ωB97X-D3(BJ) predicts that the gas-phase silylation Co(acac)2 + Si2H6 → Co(SiH3)(acac) + SiH3OC(CH3)(CHC(CH3)(O)) (acac: acetylacetonate) has a Co–Si internuclear separation for the new bond in the first-listed product of 2.39 angstrom, a Mayer bond index for the Co-Si bond formed in the first product of 0.97 and a Hirshfeld charge of Co in the first product of 0.36 e.